First-principles data

transition-state theory on PBEsol with r2SCAN+rVV10's prefactor run on isolated Co adatom on Cu(110) (remark: the same calculation in r2SCAN+rVV10 missed its lab check on barriers; the adatom is metastable, as it's lower once it enters or rearranges the surface; the prefactor is assumed, and may be tenfold off) finished: per-path rate constant for adatom exchange with a surface atom at 25 °C = 2.4e+06 s⁻¹, per-path rate constant for adatom exchange with a surface atom at 100 °C = 4.3e+07 s⁻¹, per-path rate constant for adatom exchange with a surface atom at 250 °C = 1.2e+09 s⁻¹, per-path rate constant for adatom exchange with a surface atom at 400 °C = 7.2e+09 s⁻¹